Computed values

## Ca<sub>5</sub>Au<sub>4</sub>Ge in P4/mmm, #123
HISS results
calculated band gap: 0.0 eV

## BaHCl<sub>2</sub> in P2/m, #10
PBEsol results
energy of formation: -2.0 eV per atom